Computed values

Formula, Space group, Case, Functional, Remark, Result, observed
Cu2NF, I41/amd, -, r²SCAN, -, density 6.433 g/cm³; mean distance to the nearest neighbour 2.014 Å; lattice constant a 4.021 Å; lattice constant c 10.23 Å; mean distance from the Cu site to its 5 nearest neighbours 2.069 Å, -
CoNiCu, P3m1, -, rMGGAC, "doubtful: the run may have ended in a false, metastable or unconverged electronic or spin state", magnetic moment 0.88 μB per atom, -
wurtzstannite Cu2ZnSiSe4, -, +2% biaxial strain parallel to (010), GGA-PBEsol, -, theoretical band gap 0.36 eV, "unstrained Cu2ZnSiSe4 (orthorhombic, wurtzite-derived, Pmn21): band gap = 2.2 eV"
Pt3PdSe8, P2/m, -, r²SCAN+D3(BJ), -, density 8.172 g/cm³; mean distance to the nearest neighbour 2.506 Å, -
MgMnSi, P4/nmm, -, OFR2, -, magnetic moment 0.64 μB per atom, -
H8TiP2F6, P-3m1, -, LDA, doubtful, hole mass (harmonic mean over directions) 8.177 m_e, -
Cs2InCrCl6, Fm-3m, constrained to the Cs2InCrBr6 lattice, LDA, -, largest spin moment on one atom 2.699 μB, -
CsZnAlP2, C2/m, -, GGA-PBEsol, -, lowest optical phonon at the zone centre (negative if imaginary) 43.63 cm⁻¹, -
Kr, P63/mmc, -1% strain applied along the [1-100] axis, r²SCAN+D3(BJ), without LO-TO splitting, highest zone-center phonon 50 cm⁻¹, -
Ir3Co4, R3m, -2% strain applied along the [1-100] axis, GGA-PBEsol, -, lattice constant a 2.587 Å; lattice constant c 43.46 Å; density 15.86 g/cm³; mean distance to the nearest neighbour 2.508 Å; shortest distance from Co to its first shell of neighbours 2.434 Å; longest distance from Co to its first shell of neighbours 2.639 Å, -
Sr2In6Sn, P-3m1, -, GGA-PBEsol, doubtful, density of states within about 0.2 eV of the Fermi level 0.455 states/eV per atom, -
SnHg2ZnTe4, R3m, -, LDA, doubtful: it includes the strain energy of another functional's geometry, formation energy -0.15 eV per atom, -
In2TiF6, P-3m1, +0.8% strain applied along the [1-100] axis, HSE, -, theoretical band gap 3.97 eV, -
MgHfNi4, F-43m, -, BEEF-vdW, -, Poisson's ratio (Hill average) 0.298; longitudinal speed of sound in a polycrystal 5.211 km/s; transverse speed of sound in a polycrystal 2.796 km/s; elastic Debye temperature 390.3 K, -
MoSn3Se8, -, sheet, v2-sregTM, not the ground state, magnetic moment 0.10 μB per atom, -
K2TeO4, I4/mmm, -, HSE, -, electron effective mass 0.65 electron masses, -
AgCuSnTe3, P21/m, +0.8% uniaxial strain along [100], SevenNet-l3i5 (machine-learned potential), -, volume 27.2 Å³ per atom, -
ZrTiPt2Si2, R3m, -, HSEsol, -, volume 17.4 Å³ per atom, -
YS2, P21/c, -, r²SCAN, -, hole mass (harmonic mean over directions) 0.348 m_e; shear modulus (Hill average) 47.66 GPa; Young's modulus (Hill average) 120.4 GPa; Poisson's ratio (Hill average) 0.263; longitudinal speed of sound in a polycrystal 5.950 km/s, -
Ba2TiSnO6, P4/mmm, P4/mmm order with 67% unlike pairs, HSE, -, volume 13.3 Å³ per atom, -
Gd4BiSbC4, P4/mmm, -, HISS, -, magnetic moment 2.80 μB per atom, -
VFeCoAg, Pmmm, -, LDA, doubtful, magnetic moment 0.23 μB per atom, -
Zn3BeN2O, P4/mmm, -, r²SCAN, -, density of states within about 0.2 eV of the Fermi level 0.042 states/eV per atom; shear modulus (Hill average) 46.38 GPa; Young's modulus (Hill average) 126.6 GPa; elastic constant C11 278.2 GPa; elastic constant C12 75.41 GPa; elastic constant C13 104.9 GPa, -
CoNi4Al5, P3m1, at p = 8 GPa, PBEsol+SOC, -, "density of states within about 0.2 eV of the Fermi level 0.670 states/eV per atom; largest spin moment on one atom 0.975 μB; largest orbital moment on one atom, in size 0.061 μB", -
PtCuPO2, Cmc21, -, GGA-PBEsol, -, volume 13.2 Å³ per atom, -
BaRuAs, P4/nmm, -, r²SCAN+D3(BJ), -, bulk modulus 34 GPa, -
SmB5C, P4mm, +1% biaxial strain parallel to (001), PBEsol+SOC, -, "density of states within about 0.2 eV of the Fermi level 1.176 states/eV per atom; largest spin moment on one atom 5.462 μB; largest orbital moment on one atom, in size 1.691 μB", -
Bi2Sb2STe5, P2/m, -, PET-MAD-S 1.6+D3(BJ) (machine-learned potential), -, volume 32.3 Å³ per atom, -
LiNbTe2, P63/mmc, -, GGA-PBEsol, -, hole mass (harmonic mean over directions) 0.882 m_e; shear modulus (Hill average) 36.64 GPa; Young's modulus (Hill average) 90.35 GPa; elastic constant C11 115.8 GPa; elastic constant C12 30.35 GPa, -
VAg3, P63/mmc, -, MN15-L, -, density of states within about 0.2 eV of the Fermi level 0.625 states/eV per atom; largest spin moment on one atom 2.921 μB, -
Sn2Si4GeC, Pm, at p = 4.5 GPa, HSE, -, theoretical band gap 0.00 eV, -
SrLaPt2P2, P-3m1, -, PET-OMat-S (machine-learned potential), -, lowest optical phonon at the zone centre (negative if imaginary) 60.96 cm⁻¹, -